* tetragonal V$_2$MgO$_4$ in I4$_1$/a, No. 88: r2SCAN+U root-mean-square displacement of Mg along one axis at 0 K 0.048 Å, root-mean-square displacement of V along one axis at 0 K 0.038 Å, root-mean-square displacement of O along one axis at 0 K 0.052 Å
* α-arsenic triselenide: r2SCAN+rVV10 root-mean-square displacement of As along one axis at 0 K 0.046 Å, root-mean-square displacement of Se along one axis at 0 K 0.049 Å
* hexagonal InScO$_3$ in P6$_3$/mmc, No. 194: DFT (r2SCAN) root-mean-square displacement of Sc along one axis at 0 K 0.040 Å, root-mean-square displacement of In along one axis at 0 K 0.034 Å, root-mean-square displacement of O along one axis at 0 K 0.055 Å
* monoclinic IrInSe$_3$ in C2/m, No. 12: DFT (r2SCAN) root-mean-square displacement of In along one axis at 0 K 0.041 Å, root-mean-square displacement of Ir along one axis at 0 K 0.029 Å, root-mean-square displacement of Se along one axis at 0 K 0.039 Å
* orthorhombic ZnZr$_3$N in Cmcm, No. 63: DFT (r2SCAN) root-mean-square displacement of Zr along one axis at 0 K 0.035 Å, root-mean-square displacement of Zn along one axis at 0 K 0.043 Å, root-mean-square displacement of N along one axis at 0 K 0.053 Å
* monoclinic iron(III) selenide (Fe$_2$Se$_3$) in C2/m, No. 12: DFT (r2SCAN) root-mean-square displacement of Fe along one axis at 0 K 0.052 Å, root-mean-square displacement of Se along one axis at 0 K 0.044 Å
* MgZn2-type Au$_2$K: DFT (r2SCAN) root-mean-square displacement of K along one axis at 0 K 0.058 Å, root-mean-square displacement of Au along one axis at 0 K 0.037 Å
* YB12 in Fm-3m: DFT (r2SCAN) root-mean-square displacement of Y along one axis at 0 K 0.033 Å, root-mean-square displacement of B along one axis at 0 K 0.053 Å
* U2RhC2 in I4/mmm, #139: DFT (r2SCAN) root-mean-square displacement of U along one axis at 0 K 0.027 Å, root-mean-square displacement of Rh along one axis at 0 K 0.040 Å, root-mean-square displacement of C along one axis at 0 K 0.061 Å
* tetragonal barium hydride iodide (BaHI) in P4/nmm, No. 129: r2SCAN+rVV10 root-mean-square displacement of Ba along one axis at 0 K 0.041 Å, root-mean-square displacement of H along one axis at 0 K 0.151 Å, root-mean-square displacement of I along one axis at 0 K 0.045 Å
* orthorhombic ordered Ba$_{1.5}$Ca$_{0.5}$Si in Ibam, No. 72: DFT (r2SCAN) root-mean-square displacement of Ba along one axis at 0 K 0.047 Å, root-mean-square displacement of Ca along one axis at 0 K 0.056 Å, root-mean-square displacement of Si along one axis at 0 K 0.062 Å
* indium arsenide (InAs): r2SCAN+rVV10 root-mean-square displacement of In along one axis at 0 K 0.042 Å, root-mean-square displacement of As along one axis at 0 K 0.043 Å